DFT results

Calculations on cubic LaRhTe (F-43m) with derived from the RPA on a second structure type (on r2SCAN's orbitals) yield an absolute RPA energy difference from the ZrBeSi-type form of 6 meV per atom.

With derived from the RPA on a second structure type (on r2SCAN's orbitals), we obtain for half-Heusler MgCuBi an absolute RPA energy difference from the ZrBeSi-type form of 214 meV per atom.